Computed values

formula  theory  remark  thermochemical threshold energy at 0 K [eV]
gas-phase dissociative ionization e⁻ + AuMe2(PMe3) → AuMe2⁺ + PMe3 + 2 e⁻  ωB97M-V//ωB97X-D3(BJ)  not checked against measurements  8.52